Compound & Symmetry & Functional & Result \\
\hline
Nb$_{5}$Ge$_{2}$Sb & I4/mcm & r²SCAN & unscreened plasma frequency 4.17 eV; Fermi-surface rms average of v$_{F}$ 4.84 ×10⁵ m/s; ρλ 14.3 ×10⁻¹⁶ Ω m²; smallest principal plasma frequency 3.96 eV; maximum plasma frequency 4.55 eV; ρλ along the most favorable axis 12.3 ×10⁻¹⁶ Ω m² \\
C$_{11}$H$_{12}$N$_{4}$O$_{8}$Zn$_{2}$ & P$\bar{1}$ & r2SCAN+rVV10 shifted to the HSE06 gap & principal index of refraction at λ = 589 nm with vibration direction 37° from c 1.57; real part of the refractive index at 589 nm with the electric field 46° off the a axis 1.85; refractive index for 589 nm light polarised at an angle of 10° to the b-axis 1.94 \\